DFT results

Br/Si(100), coverage 8.5 Br nm⁻², adsorbed on the clean p(2×2) buckled-dimer reconstruction, surface unit cell of 1.18 nm² by RPBE//r2SCAN+rVV10 (remark: a rebuilt layer, which a real surface needn't reach; r2SCAN+rVV10 missed its lab check on level shifts) -> surface-modification-induced change in vacuum level relative to the electrostatic potential at the slab center 0.42 eV
initially bare wurtzite ZnO(10-10) with 4.5 × 10¹⁴ O cm⁻² each replaced by 2 Br, surface unit cell of 1.34 nm² by rev-vdW-DF2//r2SCAN+rVV10 (remark: a rebuilt layer, which a real surface needn't reach) -> surface-modification-induced change in vacuum level relative to the electrostatic potential at the slab center 0.53 eV
OH-covered m-HfO2(001) with 7.6 nm⁻² bridge-bonded OH, after one-for-one Br-for-OH exchange of 7.6 OH nm⁻², surface unit cell of 1.05 nm² by rev-vdW-DF2//r2SCAN+rVV10 -> surface-modification-induced change in vacuum level relative to the electrostatic potential at the slab center 1.13 eV
a rearranged form of amorphous Si3N4 with F and NH, after replacing 1.7 N per nm² by 3 F each, 1.16 nm² cell by rev-vdW-DF2//r2SCAN+rVV10 (remark: a rebuilt layer, which a real surface needn't reach; one patch of a glass that a learned potential made) -> surface-modification-induced change in vacuum level relative to the electrostatic potential at the slab center 0.01 eV
a-TiO2(101) (a = anatase), initially bare, with 2.6 O per nm² each replaced by 2 Br, surface unit cell of 1.16 nm² by RPBE//r2SCAN+rVV10 -> surface-modification-induced change in vacuum level relative to the electrostatic potential at the slab center 0.82 eV
Cl-substituted α-quartz SiO2(0001) (0.7 O nm⁻² removed from the clean siloxane surface, 2 Cl added per O removed), surface unit cell of 1.44 nm² by RPBE//r2SCAN+rVV10 -> surface-modification-induced change in vacuum level relative to the electrostatic potential at the slab center 0.01 eV
bixbyite-type In2O3(111) with 6.8 HBr per nm² adsorbed on the clean surface, surface unit cell of 1.78 nm² by RPBE//r2SCAN+rVV10 (remark: a rebuilt layer, which a real surface needn't reach) -> surface-modification-induced change in vacuum level relative to the electrostatic potential at the slab center 1.54 eV